* Sc4C2As(1 3 0) (Cmcm), outermost layer As, subsurface Sc: r²SCAN tensile surface stress averaged over directions 1.8 N/m
* Al8C3N4(0001) (R-3m), outermost layer Al, subsurface C: r²SCAN tensile surface stress averaged over directions 2.7 N/m
* CrFeCoGe(0 1 0) (Imm2), outermost layer CrFeCoGe, subsurface CrFeCoGe: r²SCAN tensile surface stress averaged over directions 2.0 N/m
* BaSrSnSe4(0 1 0) (Ama2), outermost layer half a layer of Ba, subsurface Se: r2SCAN+rVV10 tensile surface stress averaged over directions 0.0 N/m
* CoRhAs(0 0 1) (Pnma), outermost layer Rh, subsurface As: r²SCAN tensile surface stress averaged over directions 1.5 N/m
* Ni2ZrSb(10-10) (P63/mmc), outermost layer half a layer of Sb, subsurface Ni2Zr: r²SCAN tensile surface stress averaged over directions 3.1 N/m
* Mg4Rh3Cu(1 0 1) (I4/mmm), outermost layer half a layer of Cu, subsurface Mg: r²SCAN tensile surface stress averaged over directions 1.5 N/m
* Sc4Ir2Cu(01-12) (R-3m), outermost layer half a layer of Cu, subsurface 2 Sc: r²SCAN tensile surface stress averaged over directions 2.9 N/m
* Mg6Pd(1 1 1) (Cmcm), outermost layer Mg, subsurface Mg and Mg: r²SCAN tensile surface stress averaged over directions 0.5 N/m
* Hf2N2S(10-10) (P-3m1), outermost layer half a layer of S, subsurface HfN: r²SCAN tensile surface stress averaged over directions 0.4 N/m
* Ba3InP3 (Pnma), (001) surface, ending in half a plane of Ba over Ba, P, P, P, Ba, In, In, Ba, P, P, P, Ba, 2 Ba and Ba: r2SCAN+rVV10 tensile surface stress averaged over directions 0.2 N/m
* LiYbAs(0 0 1) (Pnma), outermost layer Li, subsurface As: r²SCAN tensile surface stress averaged over directions 1.2 N/m
* BaAu2P4 (Fddd), (001) surface, ending in half a plane of Ba over 2 P: r²SCAN tensile surface stress averaged over directions -0.6 N/m
* ScV2O6(0 1 0) (Cm), outermost layer ScV2O6, subsurface ScV2O6: r2SCAN+U tensile surface stress averaged over directions 1.1 N/m
* half-Heusler TiIrSb(1 0 0) (F-43m), outermost layer half a layer of Ir, subsurface TiSb: r²SCAN tensile surface stress averaged over directions 1.2 N/m
* Zr5Ge3N(10-10) (P63/mcm), outermost layer Ge, subsurface Zr: r²SCAN tensile surface stress averaged over directions 3.1 N/m
* CsCl-type YIr(1 1 1), outermost layer half a layer of Ir, subsurface Y: r²SCAN tensile surface stress averaged over directions 1.4 N/m
* KTi5Se8(2 0 -1) (C2/m), outermost layer half a layer of K, subsurface Se: r²SCAN tensile surface stress averaged over directions 0.1 N/m
* Sr5In3(1 1 2) (I4/mcm), outermost layer half a layer of Sr, subsurface Sr: r²SCAN tensile surface stress averaged over directions 0.4 N/m
* SrNi2Ge2(1 0 3) (I4/mmm), outermost layer Ni, subsurface Ge: r²SCAN tensile surface stress averaged over directions -0.7 N/m
* Rb (Im-3m), (110) surface, ending in Rb over Rb: r²SCAN tensile surface stress averaged over directions 0.0 N/m
* K2PdP2 (Cmcm), (010) surface, ending in K over 2 P: r2SCAN+rVV10 (remark: The ionisation energy lies outside the usual range, so it may be wrong) tensile surface stress averaged over directions 0.4 N/m
* La2NiScO6(1 1 1) (P21/c), outermost layer 4 O, subsurface O: r2SCAN+U tensile surface stress averaged over directions 1.0 N/m
* alpha-As2Te3 (C2/m), (201) surface, ending in Te over Te and As: r2SCAN+rVV10 tensile surface stress averaged over directions 0.4 N/m